Computed values

DFT-r2SCAN run on Ba3Zn2Sn7 (space group No. 65) finished: resistivity times mean free path along worst axis = 48.5 ×10⁻¹⁶ Ω m²
DFT-r2SCAN run on Sc3FeAu2 (space group No. 123) finished: resistivity times mean free path along worst axis = 53.5 ×10⁻¹⁶ Ω m²
DFT-r2SCAN run on Fe5Si (space group No. 12) finished: resistivity times mean free path along worst axis = 14.5 ×10⁻¹⁶ Ω m², spin polarisation of current = 72 %
DFT-r2SCAN run on HoZn2 (space group No. 74) finished: resistivity times mean free path along worst axis = 18.6 ×10⁻¹⁶ Ω m²
DFT-r2SCAN run on LaPt2In2 (space group I4/mmm) finished: resistivity times mean free path along worst axis = 15.5 ×10⁻¹⁶ Ω m²
DFT-r2SCAN run on MgRu2Sb2 (space group No. 139) finished: resistivity times mean free path along worst axis = 22.7 ×10⁻¹⁶ Ω m²
DFT-r2SCAN run on YMn4Se8 (space group No. 166) finished: resistivity times mean free path along worst axis = 55.4 ×10⁻¹⁶ Ω m², spin polarisation of current = 100 %
DFT-r2SCAN run on NiCr11S16 (space group No. 12) finished: resistivity times mean free path along worst axis = 241 ×10⁻¹⁶ Ω m², spin polarisation of current = 100 %